First-principles data

monoclinic TiSiN2O (space group Cc) | PBEsol | mean electronic dielectric constant ε_∞: 4.825 | directionally averaged long-wavelength refractive index: 2.196
monoclinic InGa3B2P6 (space group C2) | r²SCAN (remark: doubtful) | mean electronic dielectric constant ε_∞: 10.17 | directionally averaged long-wavelength refractive index: 3.188
cubic Be4SeS3 (space group P-43m) | PBE+D4 | mean electronic dielectric constant ε_∞: 5.460 | directionally averaged long-wavelength refractive index: 2.337 | refractive index difference n_e − n_o: 0.000
orthorhombic LiC (space group Immm) | LDA | mean electronic dielectric constant ε_∞: 3.324 | directionally averaged long-wavelength refractive index: 1.823